formula, theory, remark, segregation energy from its most stable site in bulk Mo (negative if bound) [eV]
Al diffusion along the Σ17 (530)[001] symmetric tilt grain boundary in bcc Mo, DFT-PBEsol, the same calculation in r2SCAN missed its lab check, -0.11